First-principles data

CaMg<sub>5</sub>La<sub>2</sub> in C2/m, v<sub>La</sub> (q = 0), 32-atom cell, μ<sub>i</sub> = μ<sub>i</sub>(pure element) | r2SCAN+rVV10 (remark: doubtful: it includes the strain energy of another functional's geometry) | E<sub>f</sub>: 2.01 eV
Sc<sub>4</sub>AgZnGa<sub>2</sub> in R-3m, v<sub>Sc</sub> (q = 0) (8-fold site), 32-atom cell, μ<sub>i</sub> = μ<sub>i</sub>(pure element) | MACE-MPA-0 (machine-learned potential) | E<sub>f</sub>: 1.87 eV
CaLaSe<sub>2</sub> in P4/mmm, Ca<sub>La</sub> (q = 0), 32-atom cell, μ<sub>i</sub> = μ<sub>i</sub>(pure element) | DFT (LDA) | E<sub>f</sub>: -0.20 eV
Sc<sub>3</sub>S<sub>2</sub> in R-3m, v<sub>S</sub> (q = 0), scandium-rich, 35 atoms/cell | r2SCAN+D3(BJ) | E<sub>f</sub>: 0.31 eV
CsCl<sub>2</sub> in I4/mmm, H<sub>i</sub> (q = 0), chlorine-rich, 30 atoms/cell | r2SCAN+D4 | E<sub>f</sub>: 2.23 eV
TaVMn2Ir2Al2 in P-4m2, neutral Al-on-Mn antisite, 32-atom cell, from the pure elements | vdW-DF-cx (remark: doubtful: it includes the strain energy of another functional's geometry) | E<sub>f</sub>: 1.19 eV
La<sub>6</sub>NO<sub>5</sub> in C2/m, v<sub>O</sub> (q = 0) (site 1 of 3), 36-atom cell, μ<sub>i</sub> = μ<sub>i</sub>(pure element) | DFT-PBEsol | E<sub>f</sub>: 6.67 eV
SrY<sub>2</sub>Al<sub>9</sub> in R-3m, v<sub>Al</sub> (q = 0) (site 1 of 3), 48-atom cell, μ<sub>i</sub> = μ<sub>i</sub>(pure element) | DFT-r2SCAN | E<sub>f</sub>: 1.53 eV